Calculated properties

Compound  Symmetry  Functional  Result
Al2Si34C35O  Pm  DFT-r2SCAN  energy above the lowest-energy combination of other phases 28 meV per atom
Mg7Ga8SnSe12S8  P-1  HSE06+D3  V/N 22 Å3/atom
Ba3Sr6Mg6Cu6As4P8  C2/m  DFT-HSE06  calculated E_gap 0.6 eV
Li2WO4·H2O  Cc  DFT-HSE06  calculated E_gap 6.7 eV